Calculated properties

β-Ga2O3, Bi_Ga, in its lowest form at each charge by DD-r2SCAN (remark: not checked against measurements) → algebraically smallest eigenvalue of Pij, the elastic dipole tensor, in the +2 charge state with EF at the valence-band edge (positive if the crystal expands) 10.2 eV, intermediate principal value of the elastic dipole tensor (positive = expansive) for charge state +2, Fermi level at the VBM 14.0 eV, largest principal value of the elastic dipole tensor in charge state +2 with the Fermi level at the VBM (positive for lattice expansion) 14.6 eV
GaN, H_i-N_i, in its lowest form at each charge by r²SCAN (remark: not checked against measurements) → algebraically smallest eigenvalue of Pij, the elastic dipole tensor, in the +1 charge state with EF at the valence-band edge (positive if the crystal expands) 13.7 eV, intermediate principal value of the elastic dipole tensor (positive = expansive) for charge state +1, Fermi level at the VBM 14.4 eV, largest principal value of the elastic dipole tensor in charge state +1 with the Fermi level at the VBM (positive for lattice expansion) 25.0 eV
diamond cubic Si in Fd-3m, Al on Si's site next to interstitial F, in its lowest form at each charge by r²SCAN → lowest eigenvalue of the elastic dipole tensor in charge state 0 (positive for lattice expansion) 7.4 eV, median of the three elastic dipole tensor eigenvalues for the defect with charge 0 (positive when the crystal tends to expand) 7.4 eV, P1 in the 0 charge state (elastic dipole principal values ordered P1 ≥ P2 ≥ P3, positive for dilatation of the crystal) 16.7 eV
alpha-quartz SiO2 in P3221, interstitial B, in its lowest form at each charge by r²SCAN (remark: not checked against measurements) → algebraically smallest eigenvalue of Pij, the elastic dipole tensor, in the -1 charge state with EF at the valence-band edge (positive if the crystal expands) -0.5 eV, intermediate principal value of the elastic dipole tensor (positive = expansive) for charge state -1, Fermi level at the VBM 5.9 eV, largest principal value of the elastic dipole tensor in charge state -1 with the Fermi level at the VBM (positive for lattice expansion) 14.9 eV